First-principles data

harmonic transition-state theory on rev-vdW-DF2 gives the reaction HCOOH* → HCO* + OH* on Ru(0001) precovered with 1.3 dmpd per nm² (1.59 nm² cell, dmpd: 2,4-dimethylpentadienyl) (remark: this method missed its lab check on clean surfaces' barriers; an adsorbed state may be short-lived) a log10 of the reverse rate coefficient in s⁻¹ per surface site at 300 °C, for unit coverages of the reacting species of 5.5.
harmonic transition-state theory on RPBE//rev-vdW-DF2 gives the elementary step HCOOH* → COOH* + H* on CO-covered Rh(211) with 9.4 preadsorbed CO per nm² (simulation cell of 1.07 nm² in the surface plane) (remark: the layer rearranges into a higher form than its reference, and a lower one may exist; the barrier may be too high, as the path starts above the reactants' lowest state) a log10 of the reverse rate coefficient in s⁻¹ per surface site at 300 °C, for unit coverages of the reacting species of 8.2.